Computed values

The (122) surface of V12CrSi3 (Pmmm) was studied in DFT-r2SCAN, where its surface energy equals 2.58 J/m².

ScInTe3 (R3m) was studied in optB88-vdW, where its density equals 5.37 g/cm³ and its energy above competing phases equals 14 meV/atom.

Within DFT-r2SCAN, Ti3InH (Pm-3m) is found to have a net magnetic moment of 0.00 μB per atom.

Within r2SCAN+rVV10, Pt2GaSb (Pmn21) is found to have a formation energy of -0.54 eV per atom.